Calculated properties

DFT (PBEsol) predicts that In3GaO6 (space group #146) (+2% biaxial strain in the (0001) plane, other dimensions held) (remark: doubtful) has a directional harmonic mean hole mass ⟨1/mh*⟩⁻¹ of 2.747 m₀ and an elastic strain energy of 12.25 meV atom⁻¹.
DFT (LDA) gives NiHgF3 (space group #221) (spins alternating (111) planes) a net spin moment of 0.00 μ_B/atom.
Tersoff (force field) gives GeSi7 (space group #215) (-2.4% biaxial strain in the (001) plane) an elastic strain energy of 10.69 meV atom⁻¹ and a ⟨σ∥⟩ (tension positive) of -3.554 GPa.
WC predicts that PtRhCo2 (space group #10) has an electronic density of states near the Fermi level (within about 0.2 eV) of 1.382 states/eV per atom, a Fermi-surface average of vF of 2.420 10⁵ m/s, a spin polarization around the Fermi energy of -56.85 % and a largest local magnetic moment (spin contribution) of 1.944 μ_B.
vdW-DF-C09 gives Ba2AlTaO6 (space group P4/mmm) an electron effective mass of 0.40 m₀.
MEAM (force field) gives 14H-SiC (-3.6% biaxial strain in the (0001) plane) an elastic strain energy of 46.96 meV atom⁻¹ and a ⟨σ∥⟩ (tension positive) of -20.42 GPa.
DFT (r2SCAN) gives Cd3SeTe2 (space group #156) (+2% uniaxial strain along [0001]) an atomic volume of 33.4 Å³ per atom.
DFT (PBE) gives Sr2TiTaO6 (space group #123) (-3% uniaxial strain along [100]) an electronic density of states near the Fermi level (within about 0.2 eV) of 0.215 states/eV per atom, an elastic strain energy of 12.88 meV atom⁻¹ and a longitudinal stress in uniaxial tension (+) or compression (−) of -10.97 GPa.